Simulation summary

Crystal  Space group  Case  Functional  Minimum He-Ta distance [Å]  Minimum He-N distance [Å]  He offset from the nearest ideal Ta position [Å]  Jump length of He [Å]
TaN  P-62m  He migration by the interstitial mechanism, at the highest saddle for diffusion along [001], He next to 3 Ta and 3 N  r2SCAN  1.72  1.93  1.54  1.55